Simulation summary

According to HSE06 hybrid DFT, the rhodium interstitial in beta-Si3N4 (charge +2, spin 1/2, about Ci symmetry) has a net spin magnetization summed over all N sites of 0.21 electrons, a net spin magnetization summed over all Rh sites of 0.78 electrons and a net spin magnetization summed over all Si sites of 0.00 electrons.

According to r2SCAN on HSE06 geometries, phosphorus replacing silicon adjacent to phosphorus replacing silicon in sinoite (Si2N2O) (charge -1, spin 1/2, about C1 symmetry) (remark: this charge is never the stable one) has a net spin magnetization summed over all N sites of 0.13 electrons, a net spin magnetization summed over all O sites of 0.15 electrons, a net spin magnetization summed over all P sites of 0.68 electrons and a net spin magnetization summed over all Si sites of 0.05 electrons.